Formula	Case	Method	Remark	Result
porous OSG (SiCOH) network of composition Si27C18O45H54 with three Si atoms for every two methyl groups	reaction Si-CH3 + H2O → Si-OH + CH4 of one molecule with one Si-CH3 bond, one representative site, d(Si–C) = 1.84 Å, attacked Si bound to 3 O + 1 C, leaving C to 3 H + 1 Si, ∠Si–C–X = 111°, 111°, 111°	r2SCAN on r2SCAN+rVV10 geometries	the same calculation in r2SCAN+rVV10 missed its lab check on reaction energies; the glass is a bond-switching model	net reaction energy (zero at infinitely separated molecule and glass, byproduct evolved as free gas, exothermic negative) -1.20 eV
wurtzite Al0.67Sc0.33N with Y on 8.33% of the cation sites	(0001) film at +1% biaxial strain, one quasi-random Al28Sc16Y4N48 cell	r2SCAN+rVV10	-	volume per cation 24.20 Å³; lattice parameter ratio c/a 1.474; average internal parameter u 0.4066; average in-plane stress (positive = tensile, negative = compressive) 2.3 GPa
the gas-phase ion-pair formation e⁻ + Ta(NtBu)Cl → Ta(NtBu)⁺ + Cl⁻ + e⁻	-	PBE0-D3(BJ)//ωB97X-D3(BJ)	not checked against measurements; a ground state's spin is unsure	thermodynamic threshold (T = 0 K) 7.84 eV
gaseous Zn(OMe)	name: methoxozinc	ωB97M-V//ωB97X-D3(BJ)	-	Zn 4s contribution to the orbital from which the electron is removed in vertical ionisation 63 %; O 2p contribution to the orbital from which the electron is removed in vertical ionisation 20 %; portion of the vertically ionised orbital falling outside the shells occupied in the free atoms 11 %; r_rms (ionized orbital, vertical ionization) 1.8 Å